Formula & Case & Functional & d(Zr–S) of the new bond in the product [Å] & d(H–O) of the new bond in the product [Å] \\
\hline
(101) surface of α-cristobalite SiO₂ with 4.9 Q³ silanols per nm² & reaction O-Zr(NEtMe)3* + H2S → O-Zr(NEtMe)2(SH)* + HNEtMe (co-reactant's ligand exchange; following O-H* + Zr(NEtMe)4 → O-Zr(NEtMe)3* + HNEtMe; the grafted Zr is bonded to one O and one OH of the surface), 1.63 nm² surface cell & r2SCAN+rVV10 & 2.54 & 0.97 \\